Computed values

According to r2SCAN+rVV10, GeH4 adsorbed on α-cristobalite SiO2(101) with 4.9 single silanols per nm² (coverage 0.61 per nm², intact) (remark: this method missed its lab check) has an E_ads (negative for stable adsorption) of -0.22 eV.